MACE-MPA-0 (machine-learned potential) run on Pt5Cu4 [#139], (100) surface plane, 16.1 Å film finished: surface energy γ = 1.6 J/m^2
r2SCAN meta-GGA run on LuPtP [P-6m2], (11-20) surface, 6.1 Å film finished: surface energy γ = 1.5 J/m^2
HSE06 hybrid DFT run on AuAg4In [#12], (100) surface plane, 17.3 Å film (remark: doubtful: it includes the strain energy of another functional's geometry) finished: surface energy γ = 0.8 J/m^2
r2SCAN meta-GGA run on ScCr2Ga4 [#139], (101) surface plane, 7.8 Å film (remark: doubtful: the cells may be in different spin or electronic states, so their differences needn't come from the stated change) finished: surface energy γ = 0.8 J/m^2
GGA-PBEsol run on NiAuAgIn2 [#156], (11-20) surface plane, 6.6 Å film finished: surface energy γ = 1.0 J/m^2
r2SCAN+SOC run on Sc6WSb2 [#189], (10-10) surface plane, 13.1 Å film (remark: doubtful: it includes the strain energy of another functional's geometry) finished: surface energy γ = 1.0 J/m^2
GGA-PBEsol run on NaSnF2Br [#11], (010) surface plane, 4.0 Å film finished: surface energy γ = 0.1 J/m^2
r2SCAN meta-GGA run on MgAg2Cu [I-4m2], (100) surface, 3.9 Å film finished: surface energy γ = 1.1 J/m^2
HSE06 hybrid DFT run on HfTi4N5 [#139], (110) surface plane, 8.6 Å film (remark: doubtful: it includes the strain energy of another functional's geometry) finished: surface energy γ = 1.4 J/m^2
GGA-PBEsol run on Au3CuIn2Sn6 [#164], (10-10) surface plane, 11.4 Å film finished: surface energy γ = 0.6 J/m^2
r2SCAN meta-GGA run on ThIrSi3 [#107], (100) surface plane, 4.2 Å film finished: surface energy γ = 1.4 J/m^2
DFT-LDA run on Co2Hf3Ge4 [#12], (010) surface plane, 7.9 Å film (remark: doubtful: it includes the strain energy of another functional's geometry) finished: surface energy γ = 2.0 J/m^2
GGA-PBEsol run on TiTaWRu [P4mm], (110) surface, 4.4 Å film finished: surface energy γ = 2.9 J/m^2
HSEsol run on CuBi3O6 [#10], (110) surface plane, 12.6 Å film (remark: doubtful: it includes the strain energy of another functional's geometry) finished: surface energy γ = 0.4 J/m^2
EAM (force field) run on Ti6Ta2Mo [#147], (11-20) surface plane, 11.8 Å film (remark: doubtful) finished: surface energy γ = 1.6 J/m^2
SOGGA run on NpAsS [#129], (100) surface plane, 7.6 Å film (remark: doubtful: it includes the strain energy of another functional's geometry) finished: surface energy γ = 1.4 J/m^2
MACE-MPA-0+D3(BJ) (machine-learned potential) run on Ga2AlP2Sb [#8], (010) surface plane, 6.0 Å film finished: surface energy γ = 0.9 J/m^2
GGA-PBEsol run on BaCa2Br6 [#162], (11-20) surface plane, 3.7 Å film finished: surface energy γ = 0.2 J/m^2
GGA-PBEsol run on Ti4TaRu3Al2 [P4mm], (110) surface, 8.5 Å film finished: surface energy γ = 2.2 J/m^2
mBEEF run on Mg8La [#139], (110) surface plane, 6.8 Å film (remark: doubtful: it includes the strain energy of another functional's geometry) finished: surface energy γ = 0.8 J/m^2
r2SCAN meta-GGA run on PbSnS2 [#59], (100) surface plane, 6.2 Å film (remark: doubtful: it includes the strain energy of another functional's geometry) finished: surface energy γ = 0.5 J/m^2
SevenNet-0 (machine-learned potential) run on Y3IrAu2In3 [#189], (10-10) surface plane, 19.8 Å film finished: surface energy γ = 0.8 J/m^2
r2SCAN meta-GGA run on Li2UN2 [#164], (11-20) surface plane, 8.6 Å film (remark: doubtful: it includes the strain energy of another functional's geometry) finished: surface energy γ = 1.2 J/m^2
optB88-vdW run on SrYSe2F [#129], (101) surface plane, 7.8 Å film (remark: doubtful: it includes the strain energy of another functional's geometry) finished: surface energy γ = 0.8 J/m^2
HSE06 hybrid DFT run on HfNi2Si2 [#129], (100) surface plane, 5.5 Å film (remark: doubtful: it includes the strain energy of another functional's geometry) finished: surface energy γ = 2.2 J/m^2
HSE06 hybrid DFT run on hafnia (HfO2) [#12], (001) surface plane, 8.1 Å film finished: surface energy γ = 1.4 J/m^2
HISS run on HfZr3CN3 [#99], (110) surface plane, 4.6 Å film (remark: doubtful: it includes the strain energy of another functional's geometry) finished: surface energy γ = 1.8 J/m^2
PET-OMat-S (machine-learned potential) run on Ca2Au2Al [C2/c], (100) surface, 9.8 Å film finished: surface energy γ = 0.6 J/m^2
HSE06 hybrid DFT run on tin(II) telluride (SnTe) [#194], (11-20) surface plane, 10.8 Å film (remark: doubtful: it includes the strain energy of another functional's geometry) finished: surface energy γ = 0.3 J/m^2
r2SCAN meta-GGA run on Cr2Ta2C3 [#12], (110) surface plane, 8.6 Å film finished: surface energy γ = 3.3 J/m^2
PET-OMat-S (machine-learned potential) run on rock-salt thorium monocarbide [#225], (001) surface plane, 10.6 Å film finished: surface energy γ = 0.7 J/m^2
HSE06 hybrid DFT run on Y3RhPd2InSn2 [#38], (010) surface plane, 13.3 Å film (remark: doubtful: it includes the strain energy of another functional's geometry) finished: surface energy γ = 1.3 J/m^2